Computed values

Within PBEsol, intermetallic WAl (P4/nmm) is found to have a density of electronic states g(E) within roughly 0.2 eV on either side of the Fermi level of 0.476 states/eV per atom, a mean carrier speed at the Fermi energy of 4.552 10⁵ m/s, an orientationally averaged unscreened plasma frequency of 4.499 eV, an ab-plane unscreened plasma frequency of 5.043 eV, an ω_p ∥ c of 3.140 eV and an orientation-averaged ρλ product of 13.56 10⁻¹⁶ Ω m².

Sr2SbAs5 (Cm) was studied in PBEsol, where its Voigt–Reuss–Hill shear modulus equals 20.35 GPa, its Young's modulus (Voigt–Reuss–Hill average) equals 52.63 GPa, its highest zone-center phonon frequency of the computed cell equals 232.8 1/cm, its ΔE_mix vs. C2/m SrSb3 and C2/m SrAs3 equals 7.777 meV/atom, its Poisson's ratio from the Hill-averaged bulk and shear moduli equals 0.293 and its longitudinal wave velocity of the polycrystalline aggregate equals 3.606 km s⁻¹.

RbCaSb (P4/nmm) was studied in LDA, where its E_f equals -0.9 eV/atom.

In3Ga2P3Sb2 (R3m) was studied in PBEsol, where its Voigt–Reuss–Hill shear modulus equals 28.27 GPa, its Young's modulus (Voigt–Reuss–Hill average) equals 72.70 GPa, its C11 equals 96.27 GPa, its C12 equals 34.10 GPa, its C13 equals 32.46 GPa and its C33 equals 121.0 GPa.

Within rev-vdW-DF2, Zr3Ti3MgSe2 (zirconium titanium magnesium selenide) (P-62m) is found to have a V/N of 18 Å^3/atom.

BaAgSb (barium silver antimonide) (P6_3/mmc) was studied in PBEsol+D3(BJ), where its E_f equals -0.8 eV/atom.

B2NP (P-4m2) ((001) biaxial strain, ε = +1.6%) was studied in PBEsol, where its lattice constant a equals 2.932 Å, its c equals 4.103 Å, its crystal density equals 3.135 g/cm^3, its average nearest-neighbour interatomic distance equals 1.744 Å, its shortest N–neighbor distance in the first coordination shell equals 1.694 Å and its longest N bond length in the first coordination shell equals 1.694 Å.

intermetallic ZrMn3CoCu (R3m) was studied in PBEsol, where its E_f equals 0.0 eV/atom.

Within PBEsol+SOC, YCu3P (yttrium copper phosphide) (P4mm) is found to have a calculated bandgap of 0.0 eV.

B3N2P (Imm2) ((100) biaxial strain, ε = -0.5%) was studied in PET-MAD-S 1.6 (machine-learned potential), where its V/N equals 8 Å^3/atom.

Within r²SCAN, CdHgZn2Se4 (cadmium mercury zinc selenide) (Cm) (+2% uniaxial deformation along [100]) is found to have an energy relative to the unstrained structure of 1.827 meV/atom and a uniaxial stress (tension positive) of 1.140 GPa.

face-centered cubic silver (+1% uniaxial deformation along [110]) was studied in r²SCAN, where its bulk resistivity at room temperature equals 2 μΩ·cm. In experiments on unstrained Ag (cubic, Fm-3m), the resistivity is 1.59 μΩ cm (293 K).

Within G0W0+BSE, scandium tantalate (I4_1/a) is found to have a ground-state direct-exciton binding energy of 0.679 eV, an energy of the first bright exciton of 5.405 eV and a refractive index at 589 nm including excitonic effects of 2.291.

GaAl2As3 (P3m1) (+2% biaxial strain in the (10-10) plane) was studied in PBEsol, where its energy relative to the unstrained structure equals 7.842 meV/atom and its average in-plane stress (tensile positive) equals 2.735 GPa.

intermetallic TiRuAl (P-62m) was studied in PBEsol, where its calculated bandgap equals 0.0 eV.

intermetallic TaNbRu4Co2 (I4/mmm) was studied in SevenNet-0 (machine-learned potential), where its C44 equals 37.55 GPa, its Poisson's ratio from the Hill-averaged bulk and shear moduli equals 0.419, its longitudinal wave velocity of the polycrystalline aggregate equals 5.093 km s⁻¹, its transverse elastic wave velocity in the polycrystal equals 1.900 km s⁻¹ and its Θ_D (elastic) equals 266.4 K.